DFT results

Q: What does HSE06 + SOC give for electrons as charge carriers in MoS2 in P-6m2, hexagonal?
A: The Seebeck coefficient at 900 K (doping 1e+18 per cm³) is -734 μV/K, the Seebeck coefficient at 900 K (doping 1e+19 per cm³) is -536 μV/K, the Seebeck coefficient at 900 K (doping 1e+20 per cm³) is -340 μV/K and the Seebeck coefficient at 900 K (doping 1e+21 per cm³) is -162 μV/K.